the surface reaction Al(CH<sub>3</sub>CH(CH<sub>3</sub>)O)I2(ads) → AlI<sub>2</sub>(ads) + CH<sub>3</sub>CH(CH<sub>3</sub>)O(ads) on Al-terminated γ-TiAl(110) was studied in optB88-vdW//rev-vdW-DF2 (remark: this method puts whole depositions too far uphill), where its energy of reaction with all species adsorbed separately equals 0.38 eV.
Within r2SCAN+rVV10, SiMe3(NMe2) adsorbed on Si(100)-(2×1), with one F on each dimer atom (coverage 0.85 per nm², intact) is found to have a shortest bond from adsorbate N to surface Si of 2.00 Å, a largest Δr(Si–N) upon adsorption of 0.152 Å, a largest Δr(C–N) upon adsorption of 0.047 Å and a largest Δr(Si–C) upon adsorption of -0.014 Å.